Simulation summary

Crystal, Symmetry, Case, Theory, Remark, Result
tantalum trialuminide (TaAl₃), "I4/mmm, #139", "D022 structure, in shear on (110) along [1-11], other stresses relaxed", r2SCAN meta-GGA, past the first instability in r2SCAN, "lowest phonon frequency at 21% shear strain (small-supercell wavevectors, translational modes excluded, negative if imaginary) -1.39 THz"
scandium trialuminide (Al₃Sc), "Pm-3m, #221", "L12 structure, in hydrostatic tension", r2SCAN meta-GGA, past the first instability in r2SCAN, "lowest phonon frequency at 12% mean linear strain (small-supercell wavevectors, translational modes excluded, negative if imaginary) -1.72 THz"
tungsten(IV) sulfide (WS₂), "P6₃/mmc, #194", "2H polytype, in tension along [2-1-10], other stresses relaxed", r2SCAN+rVV10, the structure may change to another form before the highest stress, "lowest phonon frequency at 17.8% tensile strain (small-supercell wavevectors, translational modes excluded, negative if imaginary) 0.50 THz"
pentatitanium trisilicide (Ti₅Si₃), "P6₃/mcm, #193", "Mn5Si3-type structure, in shear on (01-10) along [2-1-10], other stresses relaxed", r2SCAN meta-GGA, "run without spin, though a magnetic state lies lower at the highest stress", lowest Γ-point optical mode frequency at a shear strain of 28% (imaginary frequencies given as negative) 1.58 THz
nickel disilicide (NiSi₂), "Fm-3m, #225", "fluorite-type structure, in tension along [100], other stresses relaxed", r2SCAN meta-GGA, -, "lowest phonon frequency at 35% tensile strain (small-supercell wavevectors, translational modes excluded, negative if imaginary) 1.39 THz; lowest phonon frequency at 37.5% tensile strain (small-supercell wavevectors, translational modes excluded, negative if imaginary) 1.04 THz"
indium monoarsenide (InAs), "F-43m, #216", "in biaxial tension in (110), equal strains in the plane, free along its normal", r2SCAN meta-GGA, -, frequency of the softest non-translational phonon mode in a small supercell under 14% biaxial strain (negative values denote imaginary modes) 1.00 THz